monoclinic Nb1 O5 Sb1 in C2/c; DD-r2SCANH with spin-orbit coupling; calculated energy band gap: 4.56 eV
KTaO(P2O7) in P21/c; HSE; calculated energy band gap: 5.98 eV
tetragonal Ge1 S4 Zn2 in I-42m; DD-RSH-CAM with spin-orbit coupling; calculated energy band gap: 4.24 eV
orthorhombic Cl1 La1 Te1 in Pnma; HSE06+D3; calculated energy band gap: 1.42 eV
trigonal Mg4 O9 V2 in P-3c1; r²SCAN; calculated energy band gap: 2.33 eV
tetragonal Al2 Ge1 N4 Zn1 in I-42m; HSE; calculated energy band gap: 4.23 eV
monoclinic Rb2 Te3 Zr1 in P21/c; HSE; calculated energy band gap: 0.77 eV
orthorhombic Cl1 S1 Sr1 in Immm; r2SCAN+U; calculated energy band gap: 2.37 eV